PBE predicts that tetragonal La2RuAlO6 (No. 87) has a ΔEf of -2.65 eV atom⁻¹.